PW91 predicts that a sheet of MoTe2 (+3% biaxial strain in its plane) has a conduction band minimum below the vacuum level of 4.24 eV. HSE06@PBE gives an atomically thin sheet of ordered WS<sub>0.5</sub>Se<sub>1.5</sub> (remark: doubtful) a conduction band minimum below the vacuum level of 3.49 eV. DFT (PBE) predicts that a sheet of HfSnS4 has a conduction band minimum below the vacuum level of 6.25 eV. DFT (LDA) predicts that an atomically thin sheet of ordered Sb<sub>2</sub>Se<sub>1.5</sub>Te<sub>1.25</sub>S<sub>0.25</sub> (biaxial strain ε<sub>∥</sub> = +3%) (remark: doubtful) has a conduction band minimum below the vacuum level of 4.44 eV. AM05 predicts that an atomically thin sheet of MoSeTe (biaxial strain ε<sub>∥</sub> = -1.5%) (remark: doubtful) has a conduction band minimum below the vacuum level of 4.69 eV. DFT (LDA) predicts that a sheet of GeSe (-1% biaxial strain in its plane) (remark: doubtful) has a conduction band minimum below the vacuum level of 3.72 eV. optB88-vdW predicts that an atomically thin sheet of ZrSnS<sub>2</sub>Se<sub>2</sub> (+1% uniaxial strain along the shortest lattice vector) has a conduction band minimum below the vacuum level of 6.02 eV. DFT (LDA) gives an atomically thin sheet of lead selenide (biaxial strain ε<sub>∥</sub> = +1%) a conduction band minimum below the vacuum level of 3.60 eV. hybrid DFT (HSE06) gives an atomically thin sheet of ordered GaTe<sub>0.5</sub>Se<sub>0.5</sub> (remark: doubtful) a conduction band minimum below the vacuum level of 4.06 eV. DFT (PBE) predicts that an atomically thin sheet of thallium iodide (biaxial strain ε<sub>∥</sub> = +3%) has a conduction band minimum below the vacuum level of 2.68 eV. HSE06@PBE predicts that an atomically thin sheet of WSSe (remark: doubtful) has a conduction band minimum below the vacuum level of 3.80 eV. DFT (PBEsol) gives an atomically thin sheet of NbOBrI (biaxial strain ε<sub>∥</sub> = +0.75%) a conduction band minimum below the vacuum level of 4.76 eV. DFT (PBE) predicts that an atomically thin sheet of CdSn<sub>3</sub>O<sub>4</sub> (remark: doubtful) has a conduction band minimum below the vacuum level of 3.56 eV. DFT (PBEsol) predicts that an atomically thin sheet of tin diselenide (biaxial strain ε<sub>∥</sub> = +3%) has a conduction band minimum below the vacuum level of 5.38 eV. DFT (PBE) gives an atomically thin sheet of molybdenum disulfide a conduction band minimum below the vacuum level of 4.22 eV. hybrid DFT (HSE06) predicts that an atomically thin sheet of ordered W<sub>0.5</sub>Mo<sub>0.5</sub>S<sub>2</sub> (biaxial strain ε<sub>∥</sub> = +1%) has a conduction band minimum below the vacuum level of 4.00 eV. DFT (PBEsol) gives an atomically thin sheet of ordered WS<sub>1.5</sub>Se<sub>0.5</sub> (biaxial strain ε<sub>∥</sub> = +3%) (remark: doubtful) a conduction band minimum below the vacuum level of 4.03 eV. rVV10 gives a sheet of W2Te3S (-1.5% biaxial strain in its plane) (remark: doubtful) a conduction band minimum below the vacuum level of 3.86 eV. HSE06@PBE gives an atomically thin sheet of tin disulfide (constrained to the PtS<sub>2</sub> lattice) a conduction band minimum below the vacuum level of 4.80 eV. PBE+D3(BJ) gives an atomically thin sheet of ordered Sb<sub>2</sub>S<sub>1.5</sub>Se<sub>0.5</sub>Te (uniaxially strained in-plane by -2.4%, normal to a shortest lattice vector) (remark: doubtful) a conduction band minimum below the vacuum level of 4.36 eV. HSE06@PBE gives an atomically thin sheet of ordered W<sub>0.75</sub>Mo<sub>0.25</sub>S<sub>2</sub> (uniaxially strained in-plane by +2%, normal to a shortest lattice vector, remaining dimensions unchanged) a conduction band minimum below the vacuum level of 3.69 eV. DFT (r2SCAN) gives an atomically thin sheet of tin monosulfide (biaxial strain ε<sub>∥</sub> = +0.75%) (remark: doubtful: it relaxed to a cell whose proportions differ from the given one's by over 8%) a conduction band minimum below the vacuum level of 3.09 eV. r2SCAN+rVV10 gives an atomically thin sheet of ordered Hf<sub>0.4</sub>Zr<sub>0.2</sub>Ti<sub>0.4</sub>S<sub>2</sub> (uniaxially strained in-plane by +1%, normal to a shortest lattice vector) a conduction band minimum below the vacuum level of 5.53 eV. DFT (PBEsol) predicts that an atomically thin sheet of indium oxychloride has a conduction band minimum below the vacuum level of 4.93 eV. HSE06@PBE gives an atomically thin sheet of Bi<sub>2</sub>Se<sub>2</sub>Te (biaxial strain ε<sub>∥</sub> = -1%) a conduction band minimum below the vacuum level of 4.53 eV. DFT (PBE) gives an atomically thin sheet of Ge<sub>2</sub>PtS<sub>3</sub>Se<sub>3</sub> (biaxial strain ε<sub>∥</sub> = +0.5%) (remark: doubtful) a conduction band minimum below the vacuum level of 4.97 eV. DFT (PBE) gives a sheet of Bi2S3 a conduction band minimum below the vacuum level of 5.37 eV. DFT (PBEsol) predicts that an atomically thin sheet of magnesium oxide has a conduction band minimum below the vacuum level of 1.68 eV. DFT (PBE) predicts that an atomically thin sheet of ordered Cd<sub>0.5</sub>Mg<sub>0.5</sub>Cl<sub>2</sub> has a conduction band minimum below the vacuum level of 3.82 eV. DFT (LDA) predicts that an atomically thin sheet of zirconium disulfide has a conduction band minimum below the vacuum level of 5.53 eV. DFT (LDA) gives an atomically thin sheet of germanium phosphide (biaxial strain ε<sub>∥</sub> = +1.5%) a conduction band minimum below the vacuum level of 4.31 eV. vdW-DF-C09 predicts that a sheet of P (+1.6% biaxial strain in its plane) has a conduction band minimum below the vacuum level of 4.17 eV.